Computed values

Calculations on the 121Sb Mössbauer spectrum of La2Au3Sb (space group Fmmm, No. 69) with r2SCAN yield a chemical isomer shift of antimony with respect to InSb of 1.15 mm/s, a Mössbauer quadrupole coupling of antimony of 6.32 mm/s, a main component Vzz of the EFG tensor at Sb of -14.4 ×10²¹ V/m² and an electric field gradient asymmetry η at the antimony nucleus of 0.01.

With r2SCAN, we obtain for the 121Sb Mössbauer spectrum of CaTiSb(PO4)3 (space group R3c) a chemical isomer shift of antimony with respect to InSb of -5.78 mm/s, a Mössbauer quadrupole coupling of antimony of 17.60 mm/s, a main component Vzz of the EFG tensor at Sb of -40.1 ×10²¹ V/m² and an electric field gradient asymmetry η at the antimony nucleus of 0.00.